CH4N5Cl (space group Cc) was studied in r²SCAN+rVV10, where its elastic constant (C46) equals -2.5 GPa.
Within HSE06, C24H32CuN8O4S2 (space group P-1) is found to have a calculated band gap of 3.70 eV.
tetragonal Ni7InP2 (space group I4/mmm, tetragonal) was studied in r2SCAN, where its nearest neighbours (Ni–P) equals 2.20 Å and its nearest neighbours (Ni–In) equals 2.59 Å.
Within r2SCAN, orthorhombic CaGe2S4 (space group Pnma, orthorhombic) is found to have a nearest neighbours (Ge–S) of 2.20 Å and a nearest neighbours (Ca–S) of 2.80 Å.
orthorhombic Na2PdCl5 (space group Cmcm, orthorhombic) was studied in r²SCAN+rVV10, where its interband ε2 (3 eV) equals 3.1 and its interband ε2 (5 eV) equals 2.1.
Within r²SCAN+rVV10, CoAuTe4 (space group C2/m) is found to have a formation energy of -0.11 eV/atom.
monoclinic La2ICl5 (space group Pm, monoclinic) was studied in r²SCAN+rVV10, where its nearest neighbours (La–Cl) equals 2.88 Å and its nearest neighbours (La–I) equals 3.29 Å.
Within r2SCAN, hexagonal YbMnGe (space group P-62m, hexagonal) is found to have a unscreened plasma energy of free electrons of 0.93 eV, a lowest plasmon of 15.41 eV, a sunlight absorbed by an opaque piece of 52 %, a daylight through a 10 nm film of 23 % and a mean interband ε2 from 800 to 2500 nm of 20.